At the DFT (r2SCAN) level, Y₄Au₃Zn (space group P4/mmm) shows a density of states within about 0.2 eV of the Fermi level of 0.540 states/eV per atom.
At the HISS level, Mg₅Zn (space group Amm2) (biaxial ε_∥ = +3%, (100) plane) shows a density of states within about 0.2 eV of the Fermi level of 0.311 states/eV per atom, an energy relative to the unstrained cell of 10.01 meV/atom and a mean in-plane stress, positive in tension of 2.380 GPa.
At the r2SCAN+D3(BJ) level, K₂CdSnCl₆ (space group R3) shows a hole mass (harmonic mean over directions) of 0.929 m_e.
At the SevenNet-0 (machine-learned potential) level, Y₃ZnGa₂ (space group I4/mmm) (biaxial ε_∥ = -3%, (001) plane) shows a volume of 22.7 Å³/atom.
At the vdW-DF-cx level, Ga₅Al₂As₃Sb₄ (space group R3m) shows a computed band gap of 0.00 eV.
At the rMS-RPBEl level, CdSn₄Se₅ (space group I4/m) ((001)-plane biaxial strain: +1.5%, cell clamped out of plane) (remark: doubtful: the cells may differ in a second way, such as a distortion that only some of them made, so their differences needn't come from the stated change) shows an energy relative to the unstrained cell of 5.003 meV/atom and a mean in-plane stress, positive in tension of 1.823 GPa.
According to HSE12+SOC, La2Au3Al4Ge (space group P-4m2) (-2% uniaxial strain along [100]) has a computed band gap of 0.00 eV.
At the PET-OMat-S (machine-learned potential) level, RuPtCoAl₃ (space group P4mm) (biaxial ε_∥ = +3%, (001) plane) shows an energy relative to the unstrained cell of 23.48 meV/atom and a mean in-plane stress, positive in tension of 9.180 GPa.
At the mBJ level, BaHfAsPO₈ (space group Cm) ((100)-plane biaxial strain: +2.4%, cell clamped out of plane) (remark: doubtful) shows a hole mass (harmonic mean over directions) of 5.927 m_e.
At the HSE06+BSE level, Cd2BiSbO6 (space group R-3) shows a reflectance at 589 nm of 18.27 % and a refractive index at 589 nm of 2.493.
At the hybrid DFT (HSE06) level, Ti2Rh (space group I4/mmm) (+3% uniaxial strain along [001]) shows a density of states within about 0.2 eV of the Fermi level of 0.344 states/eV per atom, a mean Fermi velocity of 5.428 10⁵ m/s, an energy relative to the unstrained cell of 8.586 meV/atom and a uniaxial stress, positive in tension of 5.758 GPa.
According to DFT (PBEsol), HgIn₄P₄Se (space group R3m) (remark: doubtful: the gap is so narrow that the bands may be inverted) has a hole mass (harmonic mean over directions) of 0.074 m_e.